Calculated properties

Task: estimate the r2SCAN+rVV10 result for Al-doped polar orthorhombic Hf$_{0.5}$Zr$_{0.5}$O$_{2}$ (Pca2₁) with Al on 6.25% of cation sites and charge-compensating vacancies on 1.56% of O sites ((001) film at -3% biaxial strain, one quasi-random Hf15Zr15Al2O63 cell, uniform polarization reversal with oxygen crossing the cation planes, through Pbcm) (remark: this method missed its lab check; real films switch at far lower fields).
Answer: theoretical intrinsic coercivity from the steepest slope of the polarization-reversal path, forward 15.6 MV/cm and intrinsic coercive field from the maximum slope of the switching path, backward 11.2 MV/cm